Computed values

With r2SCAN, we obtain for CuHfP2 in P4/nmm a NN Cu–P separation of 2.42 Å, a minimum P–P interatomic distance of 2.53 Å and a NN Hf–P separation of 2.68 Å.
With r2SCAN, we obtain for SnPt3Sr2Ge4 in P-4m2 a NN Pt–Ge separation of 2.48 Å, a NN Sn–Ge separation of 2.74 Å and a NN Sr–Ge separation of 3.33 Å.
With r2SCAN, we obtain for BaWN3 in P2 a minimum N–N interatomic distance of 1.33 Å, a NN W–N separation of 1.77 Å and a NN Ba–N separation of 2.69 Å.
With r2SCAN+U+rVV10, we obtain for CaMn(HAsO4)2·2H2O in P-1 a NN H–O separation of 0.97 Å, a NN As–O separation of 1.67 Å, a NN Mn–O separation of 2.16 Å and a NN Ca–O separation of 2.32 Å.
With r2SCAN, we obtain for Na3P (sodium phosphide) in P63cm a NN Na–P separation of 2.85 Å.
Calculations on IrNiLaAs2 in P4/nmm with r2SCAN yield a NN Ni–As separation of 2.37 Å, a NN Ir–As separation of 2.55 Å and a NN La–As separation of 3.18 Å.
Calculations on Hg2GePo4 in I-4 with r2SCAN+rVV10 yield a NN Ge–Po separation of 2.71 Å and a NN Hg–Po separation of 2.92 Å.
Calculations on In3P in R-3m with r2SCAN+rVV10 yield a NN In–P separation of 2.72 Å and a minimum In–In interatomic distance of 3.12 Å.